Simulation summary

A Ga atom (bonded to 5 O; 3.95 Å from the defect) at interstitial H (charge -1; as a hydroxyl; nearest metals Zn at 2.6 Å, Ga at 2.6 Å, Ga at 2.7 Å, In at 3.3 Å and In at 3.3 Å) in amorphous 1:3:2 indium-gallium-zinc oxide was studied in HSE06 on r2SCAN geometries (remark: such values missed their lab check; a learned potential made the glass; metals trap two of the electrons, and in HSE06 such forms are almost never as stable as charge +1), where its ⁷¹Ga quadrupolar coupling constant C_Q equals 12.8 MHz.
Within PBEsol on HSE06 geometries, a nearest-neighbor F_i–O_i pair in elemental silicon (charge 0, spin 1/2, about Cs symmetry, nucleus: Si with 4 Si at 2.31 to 2.36 Å, 2.31 Å from the atom with the most spin, mean of 2 alike) (remark: this charge is never the stable one) is found to have a spin density integrated over the atom's Voronoi cell of 0.024 electrons.
Within PBE0-D3(BJ)//ωB97X-D3(BJ), the process TiCl(OH)3(g) + e⁻ → Ti(OH)3(g) + Cl⁺(g) + 2e⁻ (remark: not checked against measurements) is found to have a minimum energy thermochemically required for the reaction at 0 K of 17.16 eV.
Within transition-state theory on rev-vdW-DF2//r2SCAN+rVV10, the reaction AsH3(g) → AsH2* + H* (dissociative adsorption) at the two atoms of one dimer (bare Si and bare Si) on clean Si0.25Ge0.75(001)-(2×1) (surface supercell of 2.51 nm²) (remark: r2SCAN+rVV10 missed its lab check on barriers; one random arrangement of the alloy) is found to have a log₁₀ of the rate of crossing the barrier from the gas, per free site, in s⁻¹, at p = 1 Torr and T = 300 °C of 3.7, a log₁₀ of the rate of crossing the barrier from the gas, per free site, in s⁻¹, at p = 1 Torr and T = 400 °C of 3.5, a log₁₀ of the rate of crossing the barrier from the gas, per free site, in s⁻¹, at p = 1 Torr and T = 500 °C of 3.4, a log10 k (s⁻¹) for barrier crossing from the adsorbed state, 300 °C of 7.6, a log10 k (s⁻¹) for barrier crossing from the adsorbed state, 400 °C of 8.4 and a log10 k (s⁻¹) for barrier crossing from the adsorbed state, 500 °C of 8.9.
Within HSE06 (partly with r2SCAN force constants) + T-matrix and Boltzmann transport, the point defect Fe_Zn in rhombohedral IGZO [R3m, No. 160] (ordered configuration, +1 charge state, 5 unpaired spins, carrier scattering excluded, defect density 1e20 cm⁻³) (remark: the same calculation in r2SCAN missed its lab check on dopants that give free carriers; leaves out scattering by the defect's spin or reorientation; the real, disordered material conducts heat much less well) is found to have an average phonon-defect relaxation rate 1/τ at 0.5 THz, mass mismatch only of 0.00010 ns⁻¹, an average phonon-defect relaxation rate 1/τ at 1 THz, mass mismatch only of 0.0017 ns⁻¹, an average phonon-defect relaxation rate 1/τ at 1.5 THz, mass mismatch only of 0.0094 ns⁻¹, an average phonon-defect relaxation rate 1/τ at 2 THz, mass mismatch only of 0.037 ns⁻¹, an average phonon-defect relaxation rate 1/τ at 3 THz, mass mismatch only of 0.49 ns⁻¹ and an average phonon-defect relaxation rate 1/τ at 4 THz, mass mismatch only of 2.2 ns⁻¹.
Within HSE06 hybrid DFT, Ti2AlN [P63/mmc] (remark: not checked against measurements) is found to have a total Fermi surface area, summed over both spins of 21.6 Å⁻², a ⟨vF⟩ of 5.34 ×10⁵ m/s and a N(EF) of 0.362 states/(eV atom).
Within DD-PBE0, chlorine incorporated in place of oxygen in an amorphous In-Zn-O network (In-to-Zn ratio of 2 to 1) (O site initially coordinated by four In (2.05, 2.10, 2.20, 2.34 Å), Fermi level at the CBM, chemical potentials from ½Cl2 and ½O2) (remark: a learned potential made the glass; not checked against measurements; one site in one model; includes a lasting rearrangement of the glass) is found to have a defect formation energy, q = +1 of 1.17 eV and a defect formation energy, q = -1 of 3.81 eV.
Pca2_1 ZrO2:Ca with 3.12% Ca on the cation sublattice and 1.56% compensating plus 3.12% uncompensated V_O on the O sublattice (zero external stress, random alloy modelled by one Zr31CaO61 SQS) was studied in r2SCAN+rVV10, where its cell volume normalized per cation site equals 33.95 Å3 and its d_polar, anion average, referenced to fluorite sites equals 0.277 Å.
Within HSE06 hybrid DFT, oxygen vacancy with 2 incorporated fluorine atoms near the interface of amorphous Al2O3 on amorphous In3GaZn2O8 (z = 2.6 Å into amorphous In3GaZn2O8, with z = 0 at interface 1) (remark: one site in one model; the defect moves or rebonds away from this site; a lower structure may be missing; not checked against measurements) is found to have a total energy gain from adding 2 free F atoms, with the Fermi level at the top of the valence band of amorphous In3GaZn2O8 of 4.77 eV and an Eb relative to 2 free F atoms (positive if bound), EF at midgap of a-In3GaZn2O8 of 7.03 eV.
Within r2SCAN+rVV10//rev-vdW-DF2, the CHCHCHCHC(CH)O* + O* → CHCHCHCHC(C)O* + OH* step on the (211) surface of Ir (remark: the same calculation in rev-vdW-DF2 missed its lab check) is found to have an energy barrier measured from the isolated adsorbed reactants of 1.70 eV.
Within r2SCAN meta-GGA, polar orthorhombic (Pca21) HfO2 with Al on 6.25% of the cation sites, Ce on 3.12% of the cation sites and compensating vacancies on 1.56% of the O sites (stress-free, one quasi-random Hf29Al2CeO63 cell) (remark: not checked against measurements) is found to have a theoretical bandgap energy (counting any defect levels) of 1.94 eV.
Within B2GP-PLYP-D3(BJ)//ωB97X-D3(BJ), the gas-phase dissociative ionization e⁻ + SnHCl → SnCl + H⁺ + 2 e⁻ (remark: not checked against measurements) is found to have a minimum energy thermochemically required for the reaction at 0 K of 16.00 eV.